Within r²SCAN, the zirconium-sulfur pair (ZrSi–SO) in α-quartz silicon dioxide [P3221, trigonal] (charge state +2) (remark: such values missed their lab check) is found to have an O 1s BE(defective) − BE(pristine), initial state only, single atom, higher-valued of 2 kinds of site at 4.1 Å from the defect centre of 1.95 eV, an O 1s initial-state CLS (binding-energy scale, perfect-crystal reference) of one atom at a distance of 4.2 Å from the defect centre of 2.93 eV, a Si 2p initial-state CLS (binding-energy scale, perfect-crystal reference) of one atom at a distance of 4.9 Å from the defect centre of 2.30 eV and a Si 2p initial-state CLS (binding-energy scale, perfect-crystal reference) of one atom at a distance of 5.2 Å from the defect centre of 1.96 eV. Within r²SCAN, the vacancy-tantalum pair (VZr–TaHf) in HfZrO4 (HZO) [Pc, monoclinic] (polar orthorhombic phase, alternating Hf/Zr (001) layers, charge state -1) (remark: such values missed their lab check) is found to have an initial-state EB(defective) − EB(pristine) for O 1s, averaged over 2 atoms 2.9 Å from the defect center of -0.12 eV, an O 1s initial-state CLS (binding-energy scale, perfect-crystal reference) of one atom at a distance of 3.1 Å from the defect centre of -0.80 eV, an O 1s initial-state CLS (binding-energy scale, perfect-crystal reference) of one atom at a distance of 3.4 Å from the defect centre of -0.05 eV, an O 1s initial-state CLS (binding-energy scale, perfect-crystal reference) of one atom at a distance of 3.6 Å from the defect centre of -0.02 eV, an O 1s initial-state CLS (binding-energy scale, perfect-crystal reference) of one atom at a distance of 3.7 Å from the defect centre of 0.04 eV and an O 1s initial-state CLS (binding-energy scale, perfect-crystal reference) of one atom at a distance of 4.1 Å from the defect centre of -0.78 eV. The tantalum-calcium pair (TaZr–CaZr) in monoclinic zirconium dioxide (charge state -1) was studied in r²SCAN (remark: such values missed their lab check), where its O 1s initial-state CLS (binding-energy scale, perfect-crystal reference) of one atom at a distance of 4.2 Å from the defect centre equals -0.61 eV. Within r²SCAN, the fluorine-aluminum pair (FO–AlGe) in rutile germania (charge state 0) (remark: such values missed their lab check) is found to have an initial-state EB(defective) − EB(pristine) for O 1s, averaged over 4 atoms 2.9 Å from the defect center of 0.15 eV, an initial-state EB(defective) − EB(pristine) for O 1s, averaged over 2 atoms 3.5 Å from the defect center of 0.21 eV, a Ge 2p initial-state CLS (binding-energy scale, perfect-crystal reference) of one atom at a distance of 3.6 Å from the defect centre of -0.20 eV and an O 1s initial-state CLS (binding-energy scale, perfect-crystal reference) of one atom at a distance of 4.6 Å from the defect centre of 0.31 eV. Ca on Hf's site next to interstitial Li in monoclinic HfO2 [P21/c] (charge -1) was studied in r²SCAN (remark: such values missed their lab check), where its O 1s initial-state CLS (binding-energy scale, perfect-crystal reference) of one atom at a distance of 3.0 Å from the defect centre equals -0.45 eV, its O 1s initial-state CLS (binding-energy scale, perfect-crystal reference) of one atom at a distance of 3.3 Å from the defect centre equals -0.65 eV and its O 1s initial-state CLS (binding-energy scale, perfect-crystal reference) of one atom at a distance of 3.7 Å from the defect centre equals -0.09 eV. Within r²SCAN, Sc on Ti's site next to Sc on Ti's site in tetragonal SrTiO3 [I4/mcm] (charge 0) (remark: such values missed their lab check) is found to have an O 1s initial-state CLS (binding-energy scale, perfect-crystal reference) of one atom at a distance of 0.5 Å from the defect centre of -0.72 eV, an O 1s initial-state CLS (binding-energy scale, perfect-crystal reference) of one atom at a distance of 2.6 Å from the defect centre of -0.13 eV, an O 1s initial-state CLS (binding-energy scale, perfect-crystal reference) of one atom at a distance of 2.7 Å from the defect centre of -0.16 eV, an initial-state ΔEB(O 1s), defective minus perfect crystal, for a single atom 2.8 Å from the defect centre (lower signed value of 2 site types there) of -0.21 eV, an O 1s BE(defective) − BE(pristine), initial state only, single atom, higher-valued of 2 kinds of site at 2.8 Å from the defect centre of -0.15 eV and an initial-state EB(defective) − EB(pristine) for O 1s, averaged over 2 atoms 2.9 Å from the defect center of -0.17 eV. Within r²SCAN, the silicon-fluorine pair (SiLa–FO) in A-type lanthana (defect charge 0, O site with CN = 4, host d(O–La) = 2.37–2.45 Å) (remark: such values missed their lab check) is found to have an initial-state EB(defective) − EB(pristine) for O 1s, averaged over 2 atoms 2.3 Å from the defect center of 0.45 eV, an initial-state EB(defective) − EB(pristine) for O 1s, averaged over 2 atoms 3.0 Å from the defect center of -0.30 eV, an O 1s initial-state CLS (binding-energy scale, perfect-crystal reference) of one atom at a distance of 3.3 Å from the defect centre of -0.27 eV, an O 1s initial-state CLS (binding-energy scale, perfect-crystal reference) of one atom at a distance of 3.5 Å from the defect centre of 0.69 eV, an initial-state EB(defective) − EB(pristine) for O 1s, averaged over 2 atoms 4.0 Å from the defect center of 0.01 eV and an O 1s initial-state CLS (binding-energy scale, perfect-crystal reference) of one atom at a distance of 4.1 Å from the defect centre of 0.08 eV. The titanium-boron pair (TiMg–BMg) in MgO (magnesia) (charge state +3) was studied in r²SCAN (remark: such values missed their lab check), where its initial-state EB(defective) − EB(pristine) for O 1s, averaged over 2 atoms 1.6 Å from the defect center equals 1.84 eV, its O 1s initial-state CLS (binding-energy scale, perfect-crystal reference) of one atom at a distance of 1.9 Å from the defect centre equals 2.89 eV, its O 1s initial-state CLS (binding-energy scale, perfect-crystal reference) of one atom at a distance of 2.5 Å from the defect centre equals 2.02 eV, its initial-state ΔEB(O 1s), defective minus perfect crystal, for a single atom 2.7 Å from the defect centre (lower signed value of 2 site types there) equals 0.25 eV, its O 1s BE(defective) − BE(pristine), initial state only, 2-atom mean for the higher-valued of 2 kinds of site at 2.7 Å from the defect centre equals 2.84 eV and its O 1s initial-state CLS (binding-energy scale, perfect-crystal reference) of one atom at a distance of 2.9 Å from the defect centre equals 1.99 eV. Si on Al's site next to a vacancy of O in rhombohedral LaAlO3 [R-3c] (charge +1) was studied in r²SCAN (remark: such values missed their lab check), where its initial-state EB(defective) − EB(pristine) for O 1s, averaged over 4 atoms 2.1 Å from the defect center equals 0.60 eV, its O 1s initial-state CLS (binding-energy scale, perfect-crystal reference) of one atom at a distance of 2.8 Å from the defect centre equals 0.51 eV, its initial-state EB(defective) − EB(pristine) for O 1s, averaged over 2 atoms 3.3 Å from the defect center equals 0.26 eV and its initial-state EB(defective) − EB(pristine) for O 1s, averaged over 2 atoms 3.4 Å from the defect center equals 0.29 eV. Within r²SCAN, the hafnium-calcium pair (HfAl–CaAl) in α-aluminum oxide [R-3c, rhombohedral] (charge state 0) (remark: such values missed their lab check) is found to have an initial-state EB(defective) − EB(pristine) for O 1s, averaged over 3 atoms 1.6 Å from the defect center of -0.12 eV, an initial-state EB(defective) − EB(pristine) for O 1s, averaged over 3 atoms 2.8 Å from the defect center of -0.83 eV, an initial-state EB(defective) − EB(pristine) for O 1s, averaged over 3 atoms 3.0 Å from the defect center of 0.36 eV and an initial-state EB(defective) − EB(pristine) for O 1s, averaged over 2 atoms 4.6 Å from the defect center of -0.32 eV. The zirconium-silicon pair (ZrY–SiY) in cubic yttria [Ia-3, cubic] (net charge -2, two Y sites with Y–O bond lengths of 2.25–2.33 Å (×6) and 2.28 Å (×6) respectively) was studied in r²SCAN (remark: such values missed their lab check), where its initial-state ΔEB(O 1s), defective minus perfect crystal, for a single atom 3.4 Å from the defect centre (lower signed value of 2 site types there) equals -1.25 eV, its O 1s BE(defective) − BE(pristine), initial state only, single atom, higher-valued of 2 kinds of site at 3.4 Å from the defect centre equals -0.21 eV, its O 1s initial-state CLS (binding-energy scale, perfect-crystal reference) of one atom at a distance of 4.4 Å from the defect centre equals -0.40 eV, its O 1s initial-state CLS (binding-energy scale, perfect-crystal reference) of one atom at a distance of 4.5 Å from the defect centre equals -0.23 eV, its O 1s initial-state CLS (binding-energy scale, perfect-crystal reference) of one atom at a distance of 4.8 Å from the defect centre equals -0.65 eV and its O 1s initial-state CLS (binding-energy scale, perfect-crystal reference) of one atom at a distance of 5.1 Å from the defect centre equals -0.66 eV. Within r²SCAN, the vacancy-calcium pair (VO–CaGa) in monoclinic gallium(III) oxide (q = +1, sites: Ga (4 O at 1.84–1.87 Å), O (3 Ga at 1.84–1.94 Å), Ga (6 O at 1.94–2.07 Å)) (remark: such values missed their lab check) is found to have an O 1s initial-state CLS (binding-energy scale, perfect-crystal reference) of one atom at a distance of 4.4 Å from the defect centre of -0.28 eV.